formula	space group	functional	alloy formation energy referenced to the Im3̄m phases of niobium and indium [meV/atom]
NbIn	Pm3̄m, no. 221	PET-OMAD-S (machine-learned potential)	223.1